IGZO (ZnInGaO₄) (space group R3m, no. 160), H(O) center, ordered model, (1 Ga + 3 Zn)-coordinated O site, charge +1, no free-carrier scattering, 1e20 defects/cm³, averaged over directions by PBEsol (partly with r²SCAN force constants) + T-matrix and Boltzmann transport (remark: the same calculation in r2SCAN missed its lab check on dopants that give free carriers; the defect's scattering is probably a little low; the real, disordered material conducts heat much less well) → lattice thermal conductivity at 300 K (free paths limited by boundaries to 20 nm) 4.72 W/(m K), lattice thermal conductivity at 300 K (free paths limited by boundaries to 100 nm) 7.84 W/(m K), lattice thermal conductivity at 300 K (free paths limited by boundaries to 1000 nm) 13.3 W/(m K)
cubic BAs (space group F-43m), Fe on B's site, charge +1, no free-carrier scattering by r²SCAN + T-matrix and Boltzmann transport (remark: this method missed its lab check on dopants that give free carriers) → lattice thermal conductivity at 300 K (1e17 defects/cm³) 1420 W/(m K), lattice thermal conductivity at 300 K (1e18 defects/cm³) 1200 W/(m K), lattice thermal conductivity at 300 K (1e19 defects/cm³) 572 W/(m K), lattice thermal conductivity at 300 K (1e20 defects/cm³) 168 W/(m K), lattice thermal conductivity at 300 K (1e21 defects/cm³) 58.3 W/(m K)
zincblende aluminium phosphide (space group F4̄3m, no. 216), Sb(Al) center, charge +2, no free-carrier scattering, 1e20 defects/cm³ by HSE06 (partly with r²SCAN force constants) + T-matrix and Boltzmann transport (remark: the same calculation in r2SCAN missed its lab check on dopants that give free carriers) → lattice thermal conductivity at 300 K (with only the defect's mass change) 46.2 W/(m K)
α-aluminium oxide (space group R3̄c, no. 167), Feᵢ center, charge +2, no free-carrier scattering, 1e20 defects/cm³, averaged over directions by PBEsol (partly with r²SCAN force constants) + T-matrix and Boltzmann transport (remark: the same calculation in r2SCAN missed its lab check on dopants that give free carriers; the defect's scattering is probably a little low) → lattice thermal conductivity at 300 K (with only the defect's force-constant change, as if it had no mass) 30.3 W/(m K)
4H-carborundum, Hᵢ center, 4H polytype, charge +1, no free-carrier scattering, 1e20 defects/cm³ by PBEsol (partly with r²SCAN force constants) + T-matrix and Boltzmann transport (remark: the same calculation in r2SCAN missed its lab check on dopants that give free carriers; the defect's scattering is probably a little low; rough, as an atom is too loosely held to be harmonic; rough, as it relaxed to another structure than r2SCAN's; that move may be an artifact of one k-point; rough, as its distortion may be an artifact of one k-point) → lattice thermal conductivity at 300 K (perpendicular to c) 303 W/(m K), lattice thermal conductivity at 300 K (along c) 270 W/(m K)
bixbyite indium sesquioxide (space group Ia3̄, no. 206), Fe(In) center, S6-symmetric In site, charge +2, 3 unpaired electrons, no free-carrier scattering, 1e20 defects/cm³ by r²SCAN + T-matrix and Boltzmann transport (remark: this method missed its lab check on dopants that give free carriers; leaves out scattering by the defect's spin or reorientation; the change in the bonds probably reaches beyond the atoms calculated) → lattice thermal conductivity at 300 K (with only the defect's mass change) 13.1 W/(m K)
zincblende Ge₀.₅Si₀.₅, Feᵢ center, ordered model, neutral, 2 unpaired electrons, 1e20 defects/cm³ by PBEsol (partly with r²SCAN force constants) + T-matrix and Boltzmann transport (remark: the same calculation in r2SCAN missed its lab check; leaves out scattering by the defect's spin or reorientation; from a small supercell, whose images affect the defect strongly; the real, disordered material conducts heat much less well) → lattice thermal conductivity at 300 K (free paths limited by boundaries to 20 nm) 8.06 W/(m K), lattice thermal conductivity at 300 K (free paths limited by boundaries to 100 nm) 17.9 W/(m K), lattice thermal conductivity at 300 K (free paths limited by boundaries to 1000 nm) 35.6 W/(m K)
diamond cubic elemental silicon, Ir(Si) center, neutral, 1 unpaired electron by PBEsol (partly with r²SCAN force constants) + T-matrix and Boltzmann transport (remark: the same calculation in r2SCAN missed its lab check; leaves out scattering by the defect's spin or reorientation; rough, as it's largely extrapolated to long waves; rough, as its electronic state depends on the k-points) → lattice thermal conductivity at 300 K (1e21 defects/cm³) 11.8 W/(m K)